TiTaMo5 [#42]; r²SCAN+SOC; density of states within about 0.2 eV of the Fermi level 0.774 states/eV per atom
Au4Sn [#87]; HSE; volume 18.6 Å³ per atom
RuSnPb [#46]; v2-sregTM; density of states within about 0.2 eV of the Fermi level 0.738 states/eV per atom
Cd2ZnS3 [#156]; Stillinger-Weber (force field); bulk modulus 74 GPa
CdSnCl6 [#148]; GGA-PBEsol; extinction coefficient at 193 nm 0.908
ordered Mg0.25Cd0.25Hg0.5S [#160]; GGA-PBEsol; lowest optical phonon at the zone centre (negative if imaginary) 23.00 cm⁻¹
Hf3Zr3CoSb2 [#189]; HSE03+SOC; density of states within about 0.2 eV of the Fermi level 0.556 states/eV per atom
ordered ZrS0.5Se1.5 [#8]; HSE06+D3(BJ); calculated band gap 0.00 eV